{"formula": "PbSn", "sg": "R3̄m, no. 166", "case": "+3% biaxial strain in the (10-10) plane, other dimensions held", "xc": "DFT (LDA)", "density of states within about 0.2 eV of the Fermi level [states/eV per atom]": 0.515, "mean Fermi velocity [10⁵ m/s]": 13.50, "mean in-plane stress, positive in tension [GPa]": 2.720}